Computed values

DFT (PBEsol) predicts that Na substituting for In in zinc-blende InP in F-43m (1 in 16) (remark: doubtful: the moment doesn't fit the electron count, so bands are partly filled on this k-mesh) has a computed width of the largest electronic gap close to EF of 0.541 eV and a computed HOMO-LUMO gap of 0.000 eV. In experiments on undoped InP (F-43m), the band gap is 1.34 eV (298 K).
DFT-LDA gives Bi substituting for Cd in PbCdI4 in C2/m (1 in 6) a computed width of the largest electronic gap close to EF of 1.878 eV and a computed HOMO-LUMO gap of 0.000 eV.
B3LYP predicts that Hg2SO4 (dimercury sulfate) in P2/c, monoclinic has a computed width of the largest electronic gap close to EF of 3.419 eV and a computed HOMO-LUMO gap of 3.419 eV.
HSE06 hybrid DFT predicts that Mg2InSbN4 in Pmn21 has a computed width of the largest electronic gap close to EF of 2.265 eV and a computed HOMO-LUMO gap of 2.265 eV.
r2SCAN meta-GGA predicts that the Al_{B}⁰ defect in Al2BInP4 in Cm, monoclinic (32-atom supercell) has a computed width of the largest electronic gap close to EF of 0.838 eV and a computed HOMO-LUMO gap of 0.838 eV.
r2SCAN meta-GGA predicts that the As_{Se}⁰ defect in a sheet of AsClSe (36-atom supercell) has a computed width of the largest electronic gap close to EF of 1.607 eV and a computed HOMO-LUMO gap of 0.000 eV.
HSEsol predicts that a neutral N interstitial in BN in F-43m (54-atom cell) has a computed width of the largest electronic gap close to EF of 1.544 eV, a computed HOMO-LUMO gap of 0.575 eV, a total magnetic moment per cell of 1 Bohr magnetons and a maximum atom-resolved spin moment of 0.521 Bohr magnetons. When undoped BN (cubic, F-43m) is measured, the band gap is 6.0 eV (uncertainty 0.5 eV, X-ray emission spectra).
HSE06 hybrid DFT gives AlGa5In2P8 in P3m1, trigonal a computed width of the largest electronic gap close to EF of 1.549 eV and a computed HOMO-LUMO gap of 1.549 eV.
HSE06 hybrid DFT gives Ba3Nb2O9Sr in P-3m1, trigonal a computed width of the largest electronic gap close to EF of 4.566 eV and a computed HOMO-LUMO gap of 4.566 eV.
TASK predicts that the P_{N} defect (site 2 of 2) in CdN2Si in Pna2_1, orthorhombic (sublattice concentration 1/16) has a computed width of the largest electronic gap close to EF of 2.037 eV and a computed HOMO-LUMO gap of 2.037 eV.
DD-r²SCANH predicts that the In_{Ga} defect (site 1 of 4) in AlAs2Ga4P3 in R3m, rhombohedral (sublattice concentration 1/16) has a computed width of the largest electronic gap close to EF of 2.075 eV and a computed HOMO-LUMO gap of 2.075 eV.
TASK predicts that the Se_{P} defect (site 3 of 3) in AsGa8P7 in Fmm2, orthorhombic (sublattice concentration 1/14) has a computed width of the largest electronic gap close to EF of 2.166 eV and a computed HOMO-LUMO gap of 0.000 eV.
DFT (PBEsol) gives La substituting for Y in YS2 in C2/m (1 in 8) a computed width of the largest electronic gap close to EF of 1.677 eV and a computed HOMO-LUMO gap of 1.677 eV.
HSE12 predicts that the V_{O}⁰ defect (site 1 of 2) in NaO6Pb2Sc in R3, rhombohedral (30-atom supercell) has a computed width of the largest electronic gap close to EF of 1.376 eV and a computed HOMO-LUMO gap of 1.376 eV.
r2SCAN meta-GGA predicts that Au substituting for Si (site 2 of 2) in alpha-SrSiO3 in C2/c (1 in 6) has a computed width of the largest electronic gap close to EF of 2.959 eV and a computed HOMO-LUMO gap of 0.639 eV.
HSE06 hybrid DFT predicts that the V_{Al}⁰ defect (next to 4 Sb) in AlAsGaSb in P-4m2, tetragonal (32-atom supercell) has a computed width of the largest electronic gap close to EF of 0.542 eV and a computed HOMO-LUMO gap of 0.000 eV.